Simulation summary

Q: What does DFT (PBEsol) give for Fe substituting for Mo in MoNi5 (F-43m) (1 in 4)?
A: The substitution energy is 1.04 eV.

Q: What does hybrid DFT (HSE06) give for a (10-11)-oriented surface of rhombohedral HoOF (film thickness 9.7 Å)?
A: The electron affinity is 1.59 eV.

Task: estimate the rev-vdW-DF2 result for a (110)-oriented surface of GeSiC (No. 109) (film thickness 7.1 Å).
Answer: computed band gap 0.44 eV

Q: What does PBEsol+DMFT give for a Re_Mn center in Mn3Co8Si5 (No. 221) (substitution level 1/6)?
A: The largest lasting moment of a d shell in the paramagnet is 3.367 μB and the largest instantaneous moment of a d shell is 3.553 μB.

Q: What does GW (G0W0@PBEsol) give for MgPb2S3 (No. 164)?
A: The computed band gap is 0.79 eV.

Task: estimate the DFT (r2SCAN) result for a neutral B vacancy (site 2 of 2) in MgTa3B8 (P6/mmm) (48-atom cell).
Answer: density of states within about 0.4 eV of the Fermi level 0.225 states/eV per atom

Q: What does PET-OMat-S (machine-learned potential) give for ordered Mo0.5W0.5Ni2Si3 (No. 6)?
A: The volume is 13.0 Å³ per atom.

Q: What does DFT-LDA give for a (10-10)-oriented surface of CrGe (No. 191) (film thickness 5.7 Å)?
A: The density of states within about 0.2 eV of the Fermi level is 1.133 states/eV per atom, the spin polarisation near the Fermi level is 32.00 % and the largest spin moment on one atom is 2.604 μB.